Computed values

| Formula | Symmetry | Case | Functional | Remark | Result | expt. |
|---|---|---|---|---|---|---|
| Au | Fm-3m | (111) surface, 7.2 Å film | LDA | - | electronic DOS in a window of about ±0.2 eV centered on the Fermi energy 0.332 states/eV per atom | - |
| TiTaSi4(110) surface | F222, #22 | film thickness 6.2 Å | PBEsol | - | surface formation energy 2.75 J m-2 | - |
| β-PbF2(111) surface | - | film thickness 10.4 Å | HSE06@PBE | - | theoretical lowest direct bandgap 5.736 eV | bulk PbF2 (cubic, Fm-3m): band gap = 5.0 eV |
| Li2ZrWO6 | R3, #146 | Ta(W), substituted fraction x = 1/4 | PBEsol | - | net spin magnetization integrated over the cell 0.999 μB; maximum site-projected spin moment 0.136 μB | - |
| rhombohedral Al4C3(11-20) surface | - | film thickness 5.0 Å | PBEsol | - | mean nearest-neighbour (NN) spacing 1.954 angstrom; slab thickness d between the centres of the outermost atoms 3.529 angstrom; minimum distance between any two atoms 1.926 angstrom | - |
| AgSe(110) surface | F-43m, #216 | film thickness 19.0 Å | r2SCAN+D3(BJ) | - | surface formation energy 0.46 J m-2 | - |
| diamond (C) | - | - | HSE06@PBE | - | theoretical max. energy gap near EF 5.277 eV; theoretical energy gap between occupied and unoccupied states 5.277 eV | band gap = 5.4 eV (diamond, 300 K) |
| Sr3As4(010) surface | Fdd2, #43 | film thickness 4.4 Å | PBEsol | - | surface formation energy 0.55 J m-2 | - |
| TiNiSi2(100) surface | Pmn21, #31 | film thickness 3.8 Å | vdW-DF-cx | doubtful: it includes the strain energy of another functional's geometry | surface formation energy 1.90 J m-2 | - |
| GeSi4C5 | Cm | - | PET-MAD-S 1.6 (machine-learned potential) | - | V/N 10.7 Å³ per atom | - |
| InGa3Se2S2 | P3m1, #156 | - | PBE+D3(BJ) | - | effective mass of electrons 0.14 m_0 | - |
| Ru2PtNi | C2/m | (010) surface, 5.4 Å film | PBE | - | theoretical VBM–CBM gap 0.00 eV | - |